{"formula": "AlCdAsTe", "sg": "R3m", "xc": "DFT-LDA", "harmonic average of the effective mass of holes over crystal directions [m_e]": 0.147}
{"formula": "Zn3Mg2Se4Te", "sg": "R3m", "xc": "r2SCAN meta-GGA", "harmonic average of the effective mass of holes over crystal directions [m_e]": 0.468}
{"formula": "potassium silver bromide (KAgBr2)", "sg": "P4/nmm", "xc": "r2SCAN+D3(BJ)-ATM", "harmonic average of the effective mass of holes over crystal directions [m_e]": 1.016}
{"formula": "SnCd2Se2S2", "sg": "Fmm2", "xc": "DFT (PBEsol)", "harmonic average of the effective mass of holes over crystal directions [m_e]": 0.350, "isotropic shear modulus μ (Hill approximation) [GPa]": 13.11, "E_Hill [GPa]": 33.76, "ω_max(Γ) of the simulation cell [cm-1]": 329.9, "ΔE_mix vs. I-42m Cd2SnSe4 and I-42m Cd2SnS4 [meV per atom]": 0.566, "polycrystalline Poisson's ratio ν (Hill average)": 0.288}
{"formula": "RbBe2F5", "sg": "C2", "xc": "r2SCAN meta-GGA", "remark": "doubtful", "harmonic average of the effective mass of holes over crystal directions [m_e]": 4.625}
{"formula": "SnTi2MgSrO8", "sg": "Cm", "xc": "DFT (PBEsol)", "harmonic average of the effective mass of holes over crystal directions [m_e]": 2.234, "isotropic shear modulus μ (Hill approximation) [GPa]": 30.37, "E_Hill [GPa]": 84.25, "polycrystalline Poisson's ratio ν (Hill average)": 0.387, "vL (polycrystal) [km/s]": 5.970}
{"formula": "potassium magnesium vanadium oxide (KMgVO4)", "sg": "Cmcm", "xc": "LDA+U", "harmonic average of the effective mass of holes over crystal directions [m_e]": 1.971}
{"formula": "barium silver titanium fluoride (BaAg2TiF8)", "sg": "P2/m", "xc": "r2SCAN meta-GGA", "remark": "doubtful", "harmonic average of the effective mass of holes over crystal directions [m_e]": 5.958}
{"formula": "MgP4O8", "sg": "P-1", "xc": "DFT (PBEsol)", "remark": "doubtful", "harmonic average of the effective mass of holes over crystal directions [m_e]": 1.854}
{"formula": "barium sodium nitride (BaNaN)", "sg": "I4mm", "xc": "OFR2", "harmonic average of the effective mass of holes over crystal directions [m_e]": 0.574}
{"formula": "BiAsO4", "sg": "Pbcn", "xc": "PBEsol+U", "remark": "doubtful", "harmonic average of the effective mass of holes over crystal directions [m_e]": 0.782}
{"formula": "RbNaCdS2", "sg": "I-4m2", "xc": "DFT-LDA", "harmonic average of the effective mass of holes over crystal directions [m_e]": 0.691}